4H-SiC [#186], Be replacing Si (Be$_\text{Si}$), 4H polytype, charge -2, C3v symmetry, local vibrational mode: the 3rd highest of 3, mostly of atoms other than the defect's Be, 2-fold degenerate, in a phonon gap by RPBE at r2SCAN's lattice (remark: its lab check passed, but had no case like this) => harmonic wavenumber 668 cm-1
NH$_2$/H-terminated Si(100)-(2×1) (one of each per dimer, all NH$_2$ on the same side of the dimer row), band of the rock of NH2 bonded to Si (2 modes per cell) at the reacting site before the step N-H* + Hf(NEtMe)4 → N-Hf(NEtMe)3* + HNEtMe, in-plane cell area of 1.2 nm² by rev-vdW-DF2 => harmonic wavenumber (intensity-weighted mean) 846 cm-1
clean (0001) surface of ruthenium, band of the skeletal bend at C bonded to O and Ru (mixed with the skeletal bend at Ru bonded to C and 9 Ru; 2 modes per cell) at the reacting site after the step W(CO)6 → W(CO)5* + CO*, in-plane cell area of 1.0 nm² by DFT-PBEsol (remark: such values missed their lab check in r2SCAN+rVV10; the product may have lower forms) => harmonic wavenumber (intensity-weighted mean) 416 cm-1
α-cristobalite SiO2(101) with 4.9 NH2 per nm², band of the symmetric N-H stretch of weakly hydrogen-bonded NH2 bonded to Hf and Si (one mode per cell) at the reacting site after the step N-H* + HfCl4 → N-HfCl3* + HCl, 1.6 nm² cell by DFT-PBEsol (remark: such values missed their lab check in r2SCAN+rVV10; one of several forms of this termination; the product may have lower forms) => harmonic wavenumber 3259 cm-1
hydroxylated m-HfO$_2$($\bar{1}$11) with 2.3 terminal and 2.3 bridging OH groups per nm², band of the bend of OH bonded to two Hf (the 4th highest in wavenumber of 7 such; one mode per cell) at the reacting site before the step O-H* + O-Hf(OH)3* → (O)2Hf(OH)2* + H2O (earlier: HfCl4 binds at O-H and loses Cl as HCl, then H2O replaces the grafted group's Cl with OH, releasing HCl (three times)), in-plane cell area of 1.3 nm² by r2SCAN+rVV10 (remark: such values missed their lab check in r2SCAN+rVV10) => harmonic wavenumber 751 cm-1
bare amorphous InGaZnO4, band of the Al-O stretch of O bonded to Al and two Zn (one mode per cell) at the reacting site after the step AlMe2* → AlMe* + Me* (earlier: AlMe3 monomer dissociates at its bond to Me), 1.2 nm² cell by DFT-PBEsol (remark: such values missed their lab check in r2SCAN+rVV10; one small patch, and a learned potential made the glass; the product may have lower forms) => harmonic wavenumber 819 cm-1
cubic Y2O3 [Ia-3], Ca on Y's site next to Si on Y's site, charge +1, C1 symmetry, local vibrational mode: the 3rd highest of 4, mainly a stretch of O-Si by HSE06 at r2SCAN's lattice (remark: its lab check passed, but had no case like this) => harmonic wavenumber 770 cm-1
clean (110) surface of molybdenum, band of the bend of SiH bonded to four Mo (the higher in wavenumber of 2 such; one mode per cell) at the reacting site after the step SiH2Cl* → SiH2* + Cl* (earlier: SiH2Cl2 dissociates at its bond to Cl), in-plane cell area of 1.1 nm² by rev-vdW-DF2 (remark: such values missed their lab check in r2SCAN+rVV10; the product may have lower forms) => harmonic wavenumber 566 cm-1
wurtzite AlN, N interstitial (N$_\text{i}$), charge -1, Cs symmetry, local vibrational mode: the only one, an asymmetric N-N-Al stretch by DFT (r2SCAN) => harmonic wavenumber 1121 cm-1, harmonic wavenumber (¹⁵N in place of ¹⁴N at the defect's N) 1101 cm-1, harmonic wavenumber (¹⁵N in place of ¹⁴N at an N 1.51 Å from the defect's N) 1108 cm-1
NH$_2$/NH-terminated β-Si$_3$N$_4$(10$\bar{1}$0) (4.5 NH$_2$ nm⁻², 4.5 NH nm⁻²), band of the rock of CH3 bonded to N (the 2nd highest in wavenumber of 3 such; 3 modes per cell) at the reacting site after the step N-H* + Hf(NMe2)4 → N-Hf(NMe2)3* + HNMe2, in-plane cell area of 1.3 nm² by DFT-PBEsol (remark: such values missed their lab check in r2SCAN+rVV10; the product may have lower forms) => harmonic wavenumber (intensity-weighted mean) 1100 cm-1
2H-MoS$_2$, F replacing S complexed with O replacing S (F$_\text{S}$–O$_\text{S}$), 2H polytype, at the measured lattice, charge +1, C3v symmetry, local vibrational mode: the highest of 3, shared by the defect's F and O by hybrid DFT (HSE06) => harmonic wavenumber 582 cm-1
(0001)-oriented α-Al$_2$O$_3$ with a hydroxylated surface (15.3 bridging OH sites/nm²), band of the O-H stretch of hydrogen-bonded OH bonded to two Al (the higher in wavenumber of 2 such; one mode per cell) at the reacting site after the step O-SiMe3* + ZnEt2 → O-ZnEt* + SiMe3Et (earlier: SiMe3(NMe2) binds at O-H and loses NMe2 as HNMe2), in-plane cell area of 1.4 nm² by rev-vdW-DF2 (remark: such values missed their lab check in r2SCAN+rVV10; the product may have lower forms) => harmonic wavenumber 3598 cm-1